{"formula": "NbTa₂W₈", "sg": "C2/m, no. 12", "xc": "GGA-PBEsol", "formation energy [eV per atom]": -0.08}
{"formula": "TaMo2N3", "sg": "R32", "xc": "RPA@r²SCAN", "formation energy [eV per atom]": -0.62}
{"formula": "TiHf₅NiPt", "sg": "Pmm2, no. 25", "xc": "GGA-PBEsol", "formation energy [eV per atom]": -0.31}
{"formula": "MnRh₃O₈", "sg": "R3̄m, no. 166", "xc": "DFT-LDA", "remark": "doubtful: it includes the strain energy of another functional's geometry", "formation energy [eV per atom]": -1.12}
{"formula": "BaLi₄As₂", "sg": "R3̄m, no. 166", "xc": "SCAN+rVV10", "formation energy [eV per atom]": -0.98}
{"formula": "Zr4SiC5", "sg": "R3m", "xc": "r²SCAN+rVV10", "formation energy [eV per atom]": 0.17}
{"formula": "Sn₂GeN", "sg": "P6₃/mmc, no. 194", "xc": "DFT-LDA", "remark": "doubtful: it includes the strain energy of another functional's geometry", "formation energy [eV per atom]": 0.19}
{"formula": "PbSn₂ZnSe₄", "sg": "P4mm, no. 99", "xc": "SOGGA", "formation energy [eV per atom]": -0.38}
{"formula": "LaPdPb", "sg": "P6̄m2, no. 187", "xc": "HSE06 hybrid DFT", "remark": "doubtful: it includes the strain energy of another functional's geometry", "formation energy [eV per atom]": -0.93}
{"formula": "Mn₃Co₄Pt₃", "sg": "P3m1, no. 156", "xc": "MACE-MPA-0 (machine-learned potential)", "formation energy [eV per atom]": 0.00}
{"formula": "WRu₂Zn", "sg": "Fm3̄m, no. 225", "xc": "HSE06 hybrid DFT", "formation energy [eV per atom]": -0.26}
{"formula": "MoRuCo₄", "sg": "F4̄3m, no. 216", "xc": "rMS-RPBEl", "remark": "doubtful", "formation energy [eV per atom]": 0.04}
{"formula": "TaC", "sg": "P6₃/mmc, no. 194", "case": "NiAs-type starting geometry", "xc": "GGA-PBEsol", "formation energy [eV per atom]": -0.30, "lab value": "TaC (Fm-3m): formation enthalpy = -144 kJ/mol"}
{"formula": "HgZn₃S₂Se₂", "sg": "R3m, no. 160", "xc": "HSE06 hybrid DFT", "formation energy [eV per atom]": -0.72}
{"formula": "Ti₃GaC", "sg": "Pm3̄m, no. 221", "xc": "DFT-LDA", "formation energy [eV per atom]": -0.69}
{"formula": "SrMgS₂O₈", "sg": "R3̄, no. 148", "xc": "GGA-PBEsol", "formation energy [eV per atom]": -2.20}
{"formula": "ZnAl₂SnN₄", "sg": "P1, no. 1", "xc": "PET-OMat-S (machine-learned potential)", "formation energy [eV per atom]": -0.67}
{"formula": "Cs₆H₂ClF₃", "sg": "Cm, no. 8", "xc": "r2SCAN meta-GGA", "formation energy [eV per atom]": -1.87}
{"formula": "Y4N2STeSe", "sg": "P-1", "case": "P-1 order with 60% unlike pairs", "xc": "GGA-PBEsol", "formation energy [eV per atom]": -1.86}
{"formula": "Ag3Cu3Al", "sg": "R3m", "xc": "vdW-DF2", "remark": "doubtful: it includes the strain energy of another functional's geometry", "formation energy [eV per atom]": 0.14}
{"formula": "Cs₃TaO₄", "sg": "Imm2, no. 44", "xc": "r2SCAN meta-GGA", "formation energy [eV per atom]": -2.43}
{"formula": "Ba₂CdSeO₆", "sg": "Fm3̄m, no. 225", "xc": "SevenNet-0 (machine-learned potential)", "formation energy [eV per atom]": -1.74}
{"formula": "AlTi₂C", "sg": "Cmmm, no. 65", "xc": "r2SCAN meta-GGA", "formation energy [eV per atom]": -0.31}
{"formula": "Rh₂NiAg₃", "sg": "C2/m, no. 12", "xc": "DFT-LDA", "remark": "doubtful: it includes the strain energy of another functional's geometry", "formation energy [eV per atom]": 0.32}